{"compound": "monoclinic CdMnS2", "space_group": "Cm", "system": "-0.8% uniaxial strain along [010]", "method": "PBEsol", "longest S bond length in the first coordination shell [Å]": 2.521, "average lateral strain [%]": 0.298}
{"compound": "GeSc2Se2Te2", "space_group": "I-4m2", "method": "PBEsol", "remark": "doubtful: the gap is so narrow that the bands may be inverted", "effective mass of electrons [mₑ]": 0.43}
{"compound": "rhombohedral Li2NbBiO6", "space_group": "R-3", "method": "HSE06@PBE", "theoretical Eg [eV]": 2.55}
{"compound": "rhombohedral PbHgTe2", "space_group": "R-3m", "method": "MACE-MPA-0 (machine-learned potential)", "elastic stiffness constant C11 [GPa]": 43.92, "elastic stiffness constant C12 [GPa]": 44.63, "elastic stiffness constant C13 [GPa]": 32.18, "elastic stiffness constant C33 [GPa]": 55.76, "elastic stiffness constant C44 [GPa]": -4.98}